Simulation summary

PET-OMAD-S (machine-learned potential) run on tetragonal Mg4Cu4As3P (I4mm) finished: volume per atom = 15.9 Å³/atom
PET-MAD-S 1.6+D3(BJ) (machine-learned potential) run on orthorhombic K2MgBrClI2 (Immm) finished: volume per atom = 32.8 Å³/atom
MACE-MPA-0 (machine-learned potential) run on tetragonal MgZr2Rh (P4mm), at p = 6 GPa finished: volume per atom = 18.5 Å³/atom
PBEsol run on rhombohedral Pb3Be2S5 (R-3m) finished: volume per atom = 19.5 Å³/atom
PET-OMAD-S (machine-learned potential) run on monoclinic ZrWGe2Si2 (C2/m) finished: volume per atom = 15.6 Å³/atom
r2SCAN+SOC run on monoclinic In6Al2Sb5As3 (Cm) finished: volume per atom = 31.0 Å³/atom
MS0 run on RbSbO2 (C2/c) finished: volume per atom = 21.7 Å³/atom
HSE06+D3(BJ) run on monoclinic ordered Si0.5Ge0.5S (Cm) finished: volume per atom = 22.2 Å³/atom